Computed values

Within rev-vdW-DF2 on r2SCAN+rVV10 geometries, the reaction Ge-Se + HCl → Ge-Cl + H-Se of one molecule with one Ge-Se bond in GeSe (amorphous) (at one 2.48 Å bond picked for a low product, with the attacked Ge bonded to 2 Se and 2 Ge, and the leaving Se to 2 Ge at an angle of 86° to the bond) (remark: the same calculation in r2SCAN+rVV10 missed its lab check on reaction energies; a learned potential made the glass; other bonds change too; the molecule splits at another bond first) is found to have a reaction energy (from the free gas and the empty glass, negative if favourable) of -0.05 eV.